compound; symmetry; system; method; remark; result
wurtzite gallium(III) nitride; P6₃mc; defect pair of the N vacancy and a P-on-N substitution, charge 0, spin 1/2, about Cs symmetry; PBEsol on HSE06 geometries; -; "net unpaired spin on all gallium atoms combined 0.61 electrons; net unpaired spin on all nitrogen atoms combined 0.39 electrons; net unpaired spin on all phosphorus atoms combined 0.00 electrons"
InGaZnO4; P2/m; Sn on In's site next to a vacancy of Ga, Ga and Zn ordered in rows, charge -1, spin 1/2, on the In site with 6 O at a mean 2.19 Å, about C1 symmetry; DD-PBE0 on HSE06 geometries; -; "net unpaired spin on all gallium atoms combined -0.01 electrons; net unpaired spin on all indium atoms combined 0.00 electrons; net unpaired spin on all oxygen atoms combined 0.99 electrons; net unpaired spin on all tin atoms combined 0.00 electrons; net unpaired spin on all zinc atoms combined 0.01 electrons"
β-gallium(III) oxide; C2/m; Ga vacancy, charge +2, spin 3/2, on the Ga site with 4 O at a mean 1.84 Å, about C1 symmetry; PBEsol on HSE06 geometries; "a lower, rearranged state exists; the state is in doubt; the ground state is unsure"; "net unpaired spin on all gallium atoms combined -0.03 electrons; net unpaired spin on all oxygen atoms combined 3.03 electrons"